DFT results

When Y8MnFe4Sc2GaO24 (P21/c) is calculated with r2SCAN, the bulk modulus is 187 GPa. When RuCoVTiAs2 (P21/m) is calculated with r2SCAN, the bulk modulus is 183 GPa. We ran r2SCAN+U on FeLaPbSrO6 (P21) and found that its bulk modulus is 150 GPa. When AgNi4Zr (F-43m) is calculated with r2SCAN, the bulk modulus is 189 GPa. We ran r2SCAN on Ba2AlIO6 (Fm-3m) and found that its bulk modulus is 151 GPa. We ran r2SCAN on Zr6RuO (P-1) and found that its bulk modulus is 129 GPa. We ran r2SCAN on FeNbC2 (R-3m) and found that its bulk modulus is 292 GPa. When ZrMn6Ge5Sb (P-6m2) is calculated with r2SCAN, the bulk modulus is 128 GPa.